DFT results

Within transition-state theory on r²SCAN+rVV10, RuO4 adsorbed on a full inhibitor layer of 1-octanethiol (bound by OctSH → C8H17S* + ½ H2; 5.7 per nm²) on Ru(0001) (clean surface) (1.57 nm² of surface per supercell) (remark: not checked against measurements; it binds more strongly between the inhibitors; the adsorbed precursor is ionized, so this holds only at about one per cell; with estimated vibrations) is found to have a Arrhenius activation energy of molecular desorption (250 °C) of 0.67 eV, a log10 of the prefactor of molecular desorption in s⁻¹ (250 °C) of 15.4, a log10 of the rate constant of molecular desorption in s⁻¹ (150 °C) of 7.4, a log10 of the rate constant of molecular desorption in s⁻¹ (250 °C) of 9.0 and a log10 of the rate constant of molecular desorption in s⁻¹ (350 °C) of 10.0.
Tetrakis(ethylmethylamido)hafnium adsorbed on NH2- and H-passivated Si(100)-(2×1) with one of each on every dimer and the NH2 groups lined up on a single side of the row (1.18 nm² of surface per supercell) was studied in r²SCAN+rVV10 (remark: crowded by its periodic images), where its shortest distance from the molecule's Hf to the surface's N equals 2.59 Å and its shortest distance from the molecule's N to the surface's H equals 2.12 Å.